Calculations on delafossite AgAlO2 [R-3m, no. 166] (+2.4% biaxial strain in the (10-10) plane) with DFT-PBEsol yield a lowest optical phonon frequency at Γ (imaginary shown as negative) of 101.9 cm-1, an average ε_∞ of 6.106 and a directionally averaged long-wavelength refractive index of 2.471.
Calculations on CaSb2S3O [Cm, no. 8] with DFT (r2SCAN) yield a lowest optical phonon frequency at Γ (imaginary shown as negative) of -92.84 cm-1, an average ε_∞ of 6.055 and a directionally averaged long-wavelength refractive index of 2.461.
With DFT-PBEsol, we obtain for ScHfP2 [P4/mmm, no. 123] a lowest optical phonon frequency at Γ (imaginary shown as negative) of 123.0 cm-1, a basal-plane resistivity due to electron-phonon scattering at room temperature of 16.36 μΩ-cm, a 300 K lattice-scattering resistivity along c of 13.65 μΩ-cm, an electron-phonon coupling constant λ of 0.345 and an electronic mean free path at room temperature of 8.812 nm.
Calculations on HgPbF6 [R-3, no. 148] with DFT-PBEsol (remark: doubtful) yield a lowest optical phonon frequency at Γ (imaginary shown as negative) of 74.58 cm-1, an average ε_∞ of 3.208 and a directionally averaged long-wavelength refractive index of 1.791.